Simulation summary

Ge3O4 in Pbam, (010) surface, 8.4 Å film / GGA-PBEsol / CBM depth below vacuum 4.09 eV
As2 In3 P1 in Imm2, (100)-oriented surface, 8.5 Å film / GGA-PBEsol / CBM depth below vacuum 4.04 eV